Computed values

optB88-vdW run on TaNbO5 (Pm), Mo substituting for Nb, 1 in 4 (remark: doubtful: the moment doesn't fit the electron count, so bands are partly filled on this k-mesh) finished: calculated max. energy gap near EF = 1.172 eV, calculated energy gap between occupied and unoccupied states = 0.000 eV
PW91 run on Ru-Pb compound RuPb2 (P42/mnm), (1 0 0) slab, 6.7-Å-thick slab finished: calculated energy band gap = 0.00 eV
PBEsol run on WHfTiVO8 (P2) finished: E_form = -2.74 eV per atom
LDA run on MgPbSeTe (R3m) finished: calculated energy band gap = 0.42 eV
PBEsol run on TaWN2 (tantalum tungsten nitride) (Cm) finished: lattice parameter along the a axis = 13.32 angstrom, unit-cell parameter b = 3.025 angstrom, c = 5.247 angstrom, crystal density = 13.36 g/cc, average distance from each atom to its closest neighbor = 1.965 angstrom, angle between the a and c axes of the conventional cell = 112.6 degrees
vdW-DF run on Cd3Hg3SSe5 (P3m1), Te substituting for Se (site 3 of 5), 1 in 15 (remark: doubtful: it includes the strain energy of another functional's geometry) finished: ΔE_sub = 0.49 eV
PBEsol run on Ru-Ir-Ni-Cu compound RuIrNiCu (Pmm2) finished: electronic DOS in a window of about ±0.2 eV centered on the Fermi energy = 1.013 states/eV per atom, average electron speed at the Fermi level = 3.002 10⁵ m/s
PBEsol run on Hf-Cr-Fe compound HfCrFe2 (P4/mmm) finished: electronic DOS in a window of about ±0.4 eV centered on the Fermi energy = 1.231 states/eV per atom
PBEsol run on ScInGa2Al4O12 (Pm) finished: V/N = 10.5 Å³/atom
r2SCAN+rVV10 run on FeNiB2 (iron nickel boride) (Pmn21), C replacing B (next to 2 B, 3 Fe and 4 Ni), site fraction 1/16 finished: electronic DOS in a window of about ±0.4 eV centered on the Fermi energy = 0.473 states/eV per atom, spin polarisation of the electronic states near the Fermi level = -13.01 %, total spin magnetic moment of the cell = 11.96 μ_B, maximum spin magnetic moment on a single atom = 1.643 μ_B
PBEsol run on aluminum diboride (AlB2) (P6/mmm), (11-20) slab, 9.0-Å-thick slab finished: WF = 4.85 eV
r2SCAN run on ZrSiC2 (P3m1), neutral vacant C site (next to 1 Si and 3 Zr), cell size N_atoms = 32 finished: average nearest-neighbor outward relaxation at the defect site = -0.091 angstrom, largest displacement of a host atom = 0.147 angstrom
PBEsol run on ordered Hf0.5Zr0.5Se2 (R-3m), (11-20) slab, 9.9-Å-thick slab finished: electronic DOS in a window of about ±0.2 eV centered on the Fermi energy = 0.166 states/eV per atom
PBEsol run on Zn4Te3Se (P-43m) finished: B0 = 53 GPa
PBEsol run on CdBe3S3Se (P3m1), Sb replacing S (site 1 of 3), site fraction 1/12 finished: ΔE_sub = 3.12 eV
PBE run on Mg3SSeTe (P3m1), (11-20) slab, 6.4-Å-thick slab finished: valence band maximum below the vacuum level = 5.60 eV